Computed values

compound, space group, functional, result
P4O7, "P1, No. 1", HSE, computed least direct gap 5.87 eV; density 2.13 g/cm³; energy above competing phases 79 meV/atom
orthorhombic HCN, "Imm2, No. 44", HSE, computed least direct gap 8.70 eV
CsGeCl3, Cmc21, HSE, computed least direct gap 2.36 eV
Ge2HBr·2H2O, "Cm, No. 8", HSE, computed least direct gap 1.36 eV
La4Bi2O6(SO4)Se2, "Pc, No. 7", HSE, computed least direct gap 1.24 eV
Sc(CN2)F, "P4/mbm, No. 127", HSE, computed least direct gap 4.59 eV; density 2.52 g/cm³; energy above competing phases 53 meV/atom
KNa2Au3P2, "R-3m, No. 166", HSE, computed least direct gap 1.08 eV
FrLaO2, "I-42d, No. 122", HSE, computed least direct gap 3.40 eV